Calculated properties

r2SCAN+U run on MnO8P2Ti [R3] finished: ⟨q_Bader⟩(Mn) = 1.64 e, ⟨q_Bader⟩(Ti) = 2.49 e, ⟨q_Bader⟩(P) = 3.90 e, ⟨q_Bader⟩(O) = -1.49 e
r²SCAN run on Pt2Sc2Sn [C2/c] finished: calculated fundamental gap including spin–orbit effects = 0.00 eV